DFT results

Calculations on the band of the antisymmetric C-H stretch of CH2 bonded to two C (mixed with the antisymmetric C-H stretch of CH2 bonded to C and Si; one mode per cell) at the reacting site after the step O-H* + Si(nPr)Cl3 → O-Si(nPr)Cl2* + HCl on hydroxylated monoclinic HfO2(-111), with 2.3 terminal OH and 2.3 bridging OH per nm² (1.3 nm² cell) with DFT-PBEsol (remark: not checked against measurements; the product may have lower forms; rough, from few k-points) yield an infrared intensity (per cell, summed over both in-plane directions) of 0.2 km/mol. With HSE06-D3(BJ)//r2SCAN+rVV10, we obtain for the reaction O-SiH2Me* + H2O → O-SiHMe(OH)* + H2 (co-reactant's ligand exchange; following O-H* + SiH3Me → O-SiH2Me* + H2; the grafted Si is bonded to one O of the surface) on OH-covered a-SiO2 with 4.1 OH sites per nm² (1.45 nm² cell) (remark: one patch of a glass that a learned potential made) a lowest unoccupied level of the slab (after the step, with any gaseous product gone, relative to vacuum) of -1.45 eV.